With DFT (PBE), we obtain for RuCo2NiSi8 (Pmmm) a density of states within about 0.4 eV of the Fermi level of 0.345 states/eV per atom.

With r2SCAN meta-GGA, we obtain for gamma-HMnO2 (P21/c, monoclinic) (sheared by +2.25% between the [100] and [010] axes) a net moment of 0.00 μB/atom.